DFT results

1. Zr3Ti3NiSb2 (P31m, #157), Ti-site vanadium, substituted fraction x = 1/9: HSE06 N(E) within ~0.4 eV of EF 0.571 states/eV per atom
2. Au6Sn3Bi (Cmc21, #36): PBEsol N(E) within ~0.4 eV of EF 0.353 states/eV per atom
3. CsHfTe2 (R3m, #160): LDA N(E) within ~0.4 eV of EF 0.513 states/eV per atom
4. InGaNAs (Cm, #8): PBEsol N(E) within ~0.4 eV of EF 0.149 states/eV per atom
5. Ag3SnSe3 (R-3, #148), neutral Ag-on-Sn antisite, 28-atom supercell: r2SCAN+rVV10 N(E) within ~0.4 eV of EF 0.204 states/eV per atom
6. Sn5Ge8Si (Cm, #8), Sn-site Sb (site 2 of 5), substituted fraction x = 1/15: PBEsol N(E) within ~0.4 eV of EF 0.163 states/eV per atom
7. Y6As3TeS2 (C2/m, #12), neutral missing As atom (site 1 of 2), 36-atom supercell: HISS N(E) within ~0.4 eV of EF 0.327 states/eV per atom
8. WPt2 (Immm): PBEsol N(E) within ~0.4 eV of EF 0.515 states/eV per atom
9. Mg2Au9Zn (P4/mmm), neutral Au vacancy (site 1 of 4), 24-atom cell: PBEsol N(E) within ~0.4 eV of EF 0.279 states/eV per atom
10. Y3ZrAs4 (Cmmm, #65), As-site Ge (next to 4 Y and 2 Zr), substituted fraction x = 1/16: PBEsol N(E) within ~0.4 eV of EF 0.237 states/eV per atom
11. NiCu5Al4 (Cm, #8), neutral Al-on-Cu antisite (next to 6 Al, 4 Cu and 2 Ni), 30-atom supercell: LDA N(E) within ~0.4 eV of EF 0.286 states/eV per atom
12. La4Co3PdGe4N4 (I-42m, #121): r2SCAN N(E) within ~0.4 eV of EF 0.386 states/eV per atom, enthalpy of mixing ΔH_mix from the P4/nmm end members LaPdGeN and LaCoGeN 0.424 meV per atom